Simulation summary

ligand redistribution SiHCl<sub>3</sub>(g) + Al(CH<sub>3</sub>)<sub>3</sub>(g) → SiHCl<sub>2</sub>CH<sub>3</sub>(g) + Al(CH<sub>3</sub>)<sub>2</sub>Cl(g) by ωB97X-D3(BJ) -> r(Si–Cl) of the reacting bond in the first reactant 2.03 Å, Si-Cl Mayer BO (reacting bond, reactant 1) 1.22, Si partial charge in the first reactant (Hirshfeld scheme) 0.35 e, R_Al–C (reacting bond in reactant 2) 1.96 Å, Mayer's bond order for the reacting aluminum-carbon bond in the second-listed reactant 1.05, Al Hirshfeld charge (reactant 2) 0.59 e
precursor complex in the gas-phase ligand metathesis of PtCl2(CO)2 with SiH3N(CH3)2 yielding Pt(N(CH3)2)Cl(CO)2 and SiH3Cl, spin multiplicity 1 by ωB97X-D3(BJ) -> d(Si–Cl) for the bond formed by the reaction 4.43 Å, Si-Cl Mayer bond order (bond formed by the reaction) 0.00
TS for the homogeneous vapor-phase exchange of ligands that converts WCl<sub>6</sub> and SiH<sub>2</sub>Cl<sub>2</sub> into WHCl<sub>5</sub> and SiHCl<sub>3</sub>, singlet path by ωB97X-D3(BJ) -> incipient Si–Cl bond distance 2.63 Å, Mayer bond order of the forming Si-Cl bond 0.33
the gas-phase ligand exchange SiH(CH3)3 + AlCl3 → SiHCl(CH3)2 + Al(CH3)Cl2 by ωB97X-D3(BJ) -> d(Si–Cl) of the new bond in the first product 2.07 Å, Mayer bond order between the newly bonded Si and Cl atoms in the first product 1.10, Hirshfeld atomic charge of silicon in product 1 0.37 e, Al–C internuclear separation for the new bond in the second-listed product 1.93 Å, Mayer bond order of the new Al-C bond in the second product 1.13, partial atomic charge of aluminum in the second product (Hirshfeld method) 0.56 e
intermediate in the aqueous cleavage of the Si-Cl bond of SiCl(OH)2-Cl by F⁻, 3 further explicit waters, etchant at 1 mol/L, associative path; at this point: adduct by B3LYP-D4/C-PCM -> internuclear distance of the scissile Si–Cl bond to the leaving group 2.346 Å, length of the new Si-F bond 1.626 Å, angle between the newly formed bond and the leaving-group bond 87 degrees
first-order saddle point on the gas-phase potential energy surface for HCl + cyclo[OSiH<sub>2</sub>OSiH<sub>2</sub>OSiH<sub>2</sub>] → HOSiH<sub>2</sub>OSiH<sub>2</sub>OSiH<sub>2</sub>Cl, singlet path; second reactant: a molecular model of a siloxane ring of three Si; surface modeled: silica by ωB97X-D3(BJ) -> incipient Si–Cl bond distance 2.49 Å, Mayer bond order of the forming Si-Cl bond 0.58
the product complex of the gas-phase reaction SiCl(CH3)3 + Si(OH)(OSiH3)3 → Si(OH)(CH3)3 + SiCl(OSiH3)3, singlet; second reactant: a molecular model of a lone silanol; surface modeled: silica by ωB97X-D3(BJ) -> interatomic distance R(Si-Cl) for the bond cleaved during the reaction 4.04 Å, silicon-chlorine bond order from Mayer analysis for the bond that the reaction breaks 0.00, interatomic distance R(Si-O) for the bond cleaved during the reaction 3.24 Å, silicon-oxygen bond order from Mayer analysis for the bond that the reaction breaks 0.06, d(Si–O) for the bond formed by the reaction 1.67 Å, Si-O Mayer bond order (bond formed by the reaction) 1.11
encounter complex for gas-phase conversion of SiCl<sub>4</sub> and Al(C<sub>2</sub>H<sub>5</sub>)<sub>3</sub> into SiCl<sub>3</sub>CH<sub>2</sub>CH<sub>3</sub> and Al(C<sub>2</sub>H<sub>5</sub>)<sub>2</sub>Cl by ligand exchange, singlet by ωB97X-D3(BJ) -> interatomic distance R(Si-Cl) for the bond cleaved during the reaction 2.04 Å, silicon-chlorine bond order from Mayer analysis for the bond that the reaction breaks 1.13, interatomic distance R(Al-C) for the bond cleaved during the reaction 1.97 Å, aluminum-carbon bond order from Mayer analysis for the bond that the reaction breaks 1.05, d(Si–C) for the bond formed by the reaction 3.93 Å, Si-C Mayer bond order (bond formed by the reaction) 0.00
transition state of the gas-phase ligand exchange MoOCl3 + SiH3N(CH3)2 → MoO(N(CH3)2)Cl2 + SiH3Cl, doublet path by ωB97X-D3(BJ) -> incipient Si–Cl bond distance 2.09 Å, Mayer bond order of the forming Si-Cl bond 0.96
TS for the homogeneous vapor-phase exchange of ligands that converts CuCl and SiH(CH<sub>3</sub>)<sub>3</sub> into CuH and SiCl(CH<sub>3</sub>)<sub>3</sub>, singlet path by ωB97X-D3(BJ) -> incipient Si–Cl bond distance 2.70 Å, Mayer bond order of the forming Si-Cl bond 0.31
the product complex of the gas-phase ligand exchange SiH2Cl2 + AlH3 → SiH3Cl + AlH2Cl, singlet by ωB97X-D3(BJ) -> interatomic distance R(Si-Cl) for the bond cleaved during the reaction 3.39 Å, silicon-chlorine bond order from Mayer analysis for the bond that the reaction breaks 0.05, interatomic distance R(Al-H) for the bond cleaved during the reaction 3.29 Å, aluminum-hydrogen bond order from Mayer analysis for the bond that the reaction breaks 0.00, d(Si–H) for the bond formed by the reaction 1.47 Å, Si-H Mayer bond order (bond formed by the reaction) 0.96
second transition state in the aqueous cleavage of the Si-Cl bond of SiH2(SiH3)-Cl (a cluster model of silicon after a halogen's etch) by water, 3 further explicit waters, in pure water, associative path; at this point: Si-Cl breaks and 2 H transfers by B3LYP-D4/C-PCM -> internuclear distance of the scissile Si–Cl bond to the leaving group 2.675 Å, imaginary frequency magnitude 576 1/cm